First-principles data

Crystal	Symmetry	Functional	Near-Fermi-level density of states (DOS, window half-width ≈ 0.2 eV) [states/eV per atom]
Sr2Pd2Ga	C2/c	WC	0.365